Simulation summary

At the DFT (LDA) level, orthorhombic ordered LaPd2As0.5P1.5 (No. 38) shows a ΔEf of -1.0 eV atom⁻¹. At the PET-MAD-S 1.6 (machine-learned potential) level, 2H-WTe2 (P63/mmc) (remark: doubtful: it includes the strain energy of another functional's geometry) shows a ΔEf of -0.1 eV atom⁻¹. In the lab, WTe2 (Pmn21) shows a formation enthalpy of -38 kJ/mol (single crystal, 298.15 K, fluorine combustion calorimetry). At the DFT-PBE level, HgGeNAs (P3m1) shows a ΔEf of 0.4 eV atom⁻¹. At the rVV10 level, a two-dimensional structure of BiSb7S6Se6 shows a ΔEf of -0.3 eV atom⁻¹. According to DFT-PBEsol, Zr3Al (Pm-3m) has a ΔEf of -0.3 eV atom⁻¹. According to r²SCAN+D3(BJ), monoclinic ordered CdIn1.5Ga0.5S4 (No. 5) (remark: doubtful: it includes the strain energy of another functional's geometry) has a ΔEf of -0.8 eV atom⁻¹. According to PBE+rVV10L, trigonal B2CTe (No. 156) (remark: doubtful: it includes the strain energy of another functional's geometry) has a ΔEf of 0.8 eV atom⁻¹. According to WC, rhombohedral Ga5AlN6 (No. 146) (remark: doubtful: it includes the strain energy of another functional's geometry) has a ΔEf of -0.7 eV atom⁻¹. At the PET-MAD-S 1.6 (machine-learned potential) level, SnSi5C6 (Pm) shows a ΔEf of -0.1 eV atom⁻¹. At the DFT-r2SCAN level, hexagonal PdAg3 (No. 187) shows a ΔEf of 0.0 eV atom⁻¹. According to PBE+D3(BJ), a two-dimensional structure of monoclinic ZrVS2Se2 (No. 6) (1-layer) has a ΔEf of -1.0 eV atom⁻¹. According to LAK, MnFePdPt5 (Amm2) (remark: doubtful: it includes the strain energy of another functional's geometry) has a ΔEf of -0.4 eV atom⁻¹. According to DFT-PBEsol, B1 aluminium nitride has a ΔEf of -1.4 eV atom⁻¹. Experiment gives AlN (hexagonal, P63mc) a formation enthalpy of -318 kJ/mol (298 K). At the DFT (LDA) level, Co2NiSi6 (Immm) shows a ΔEf of -0.6 eV atom⁻¹. According to PET-OMAD-S (machine-learned potential), monoclinic ordered Al0.625In0.125Ga0.25N (No. 8) has a ΔEf of -1.1 eV atom⁻¹. According to DFT-PBEsol, orthorhombic Hf4CN (No. 65) has a ΔEf of -1.0 eV atom⁻¹. According to PET-MAD-S 1.6 (machine-learned potential), monoclinic PtPdGeSi (No. 11) has a ΔEf of -0.5 eV atom⁻¹. According to DFT-PBE, monoclinic TiSnSi8C10 (No. 6) (remark: doubtful: it includes the strain energy of another functional's geometry) has a ΔEf of 0.0 eV atom⁻¹. According to SevenNet-0 (machine-learned potential), tetragonal Ni3AgIn8 (No. 89) has a ΔEf of -0.1 eV atom⁻¹. According to revPBE, monoclinic ordered Ge0.25Si0.75 (No. 10) has a ΔEf of 0.0 eV atom⁻¹. According to r²SCAN+rVV10, hexagonal CaAgP (No. 189) has a ΔEf of -0.9 eV atom⁻¹. According to DFT-PBE, rhombohedral ordered ScAl0.5Ga0.5O3 (No. 146) has a ΔEf of -2.9 eV atom⁻¹. According to DFT-PBEsol, cubic rubidium hexaiodostannate(IV) (Rb2SnI6) (No. 225) has a ΔEf of -1.1 eV atom⁻¹. According to DFT-PBE, beta-nickel monoaluminide (remark: doubtful: it includes the strain energy of another functional's geometry) has a ΔEf of -0.7 eV atom⁻¹. Measurements on it find a formation enthalpy of -120 kJ/mol (B2).